1. Cs5Tl3Ni8Cr12O48 (#146), temperature: 300: Boltzmann equation in r²SCAN+U (remark: without scattering by spins) Tr(κph)/3 at 300 K from the phonon Boltzmann equation at the r2SCAN+U level 0.68 W/mK, lowest directional κL at 300 K (r2SCAN+U, phonon BTE) 0.66 W/mK, κ_lat anisotropy ratio (max/min) at 300 K from BTE calculations using r2SCAN with a Hubbard U correction 1.03
2. Ni2In2O7 (#227), temperature: 300, grain: 50: Boltzmann equation in r²SCAN+U Tr(κph)/3 at 300 K from the phonon Boltzmann equation at the r2SCAN+U level 7.41 W/mK, lowest directional κL at 300 K (r2SCAN+U, phonon BTE) 7.41 W/mK, κ_lat anisotropy ratio (max/min) at 300 K from BTE calculations using r2SCAN with a Hubbard U correction 1.00, mean phonon Γ/ω at 300 K (r2SCAN+U BTE) 2.08 %, proportion of κ_lat due to intermode phonon tunnelling at 300 K (Boltzmann transport, r²SCAN+U) 9.83 %, mean phonon thermal conductivity κph at 300 K and 50 nm grain size calculated using r2SCAN with a Hubbard U correction 3.9 W/mK
3. CuMoO4 (P21/c), temperature: 300: Boltzmann equation in r²SCAN+U (remark: without scattering by spins) Tr(κph)/3 at 300 K from the phonon Boltzmann equation at the r2SCAN+U level 1.12 W/mK, lowest directional κL at 300 K (r2SCAN+U, phonon BTE) 0.72 W/mK, κ_lat anisotropy ratio (max/min) at 300 K from BTE calculations using r2SCAN with a Hubbard U correction 2.53
4. NaCuO2 (#63), temperature: 300: Boltzmann equation in r²SCAN+U Tr(κph)/3 at 300 K from the phonon Boltzmann equation at the r2SCAN+U level 15.03 W/mK, lattice thermal conductivity κl along the lowest-conductivity direction, calculated with r²SCAN+U at 300 K 4.88 W/mK, maximum-to-minimum directional phonon thermal conductivity ratio at 300 K from r²SCAN+U 6.9, mean fractional phonon linewidth ⟨Γ/ω⟩ at T = 300 K from r²SCAN+U 2.0 %, proportion of κ_lat due to intermode phonon tunnelling at 300 K (Boltzmann transport, r²SCAN+U) 2.00 %
5. Ti3GeO8 (#115), temperature: 300: Boltzmann equation in r²SCAN+U Tr(κph)/3 at 300 K from the phonon Boltzmann equation at the r2SCAN+U level 11.31 W/mK, lattice thermal conductivity κl along the lowest-conductivity direction, calculated with r²SCAN+U at 300 K 6.33 W/mK, maximum-to-minimum directional phonon thermal conductivity ratio at 300 K from r²SCAN+U 2.2, mean fractional phonon linewidth ⟨Γ/ω⟩ at T = 300 K from r²SCAN+U 2.4 %, proportion of κ_lat due to intermode phonon tunnelling at 300 K (Boltzmann transport, r²SCAN+U) 5.59 %
6. RbTlCu2O2 (#115), temperature: 300: Boltzmann equation in r²SCAN+U Tr(κph)/3 at 300 K from the phonon Boltzmann equation at the r2SCAN+U level 0.83 W/mK, lowest directional κL at 300 K (r2SCAN+U, phonon BTE) 0.77 W/mK, κ_lat anisotropy ratio (max/min) at 300 K from BTE calculations using r2SCAN with a Hubbard U correction 1.12, mean phonon Γ/ω at 300 K (r2SCAN+U BTE) 5.26 %, proportion of κ_lat due to intermode phonon tunnelling at 300 K (Boltzmann transport, r²SCAN+U) 29.62 %
7. Ni2TiO4 (#227), temperature: 300: Boltzmann equation in r²SCAN+U (remark: without scattering by spins) Tr(κph)/3 at 300 K from the phonon Boltzmann equation at the r2SCAN+U level 24.29 W/mK, lowest directional κL at 300 K (r2SCAN+U, phonon BTE) 24.29 W/mK, κ_lat anisotropy ratio (max/min) at 300 K from BTE calculations using r2SCAN with a Hubbard U correction 1.00
8. ZnNi2SeO6 (R-3), temperature: 300: Boltzmann equation in r²SCAN+U (remark: without scattering by spins) Tr(κph)/3 at 300 K from the phonon Boltzmann equation at the r2SCAN+U level 5.98 W/mK, lattice thermal conductivity κl along the lowest-conductivity direction, calculated with r²SCAN+U at 300 K 2.51 W/mK, maximum-to-minimum directional phonon thermal conductivity ratio at 300 K from r²SCAN+U 3.1